r2SCAN+D3(BJ)+SOC predicts that Ti2IrAg (P4/mmm) has a density of states within about 0.2 eV of the Fermi energy of 0.863 states/eV per atom and an avg. Fermi velocity vF of 2.881 10⁵ m/s. rev-vdW-DF2 predicts that Ti3C2 (P-3m1) (on the lattice of Zr3C2) (remark: doubtful: a control may not isolate what it is meant to, or may not be quite as described) has a density of states within about 0.2 eV of the Fermi energy of 0.684 states/eV per atom.